Computed values

2H-aluminum nitride, Ti–Ca defect pair (TiAl–CaAl), charge -1, spin 1/2, about Cs symmetry; r2SCAN on HSE06 geometries; total spin population on the Al atoms 0.06 electrons; total spin population on the Ca atoms 0.00 electrons; total spin population on the N atoms 0.09 electrons; total spin population on the Ti atoms 0.85 electrons
alpha-aluminum oxide, Ge–C defect pair (GeAl–CO), charge +1, spin 1, about C1 symmetry; DFT-HSE06; total spin population on the Al atoms 0.16 electrons; total spin population on the C atoms 1.44 electrons; total spin population on the Ge atoms 0.01 electrons; total spin population on the O atoms 0.39 electrons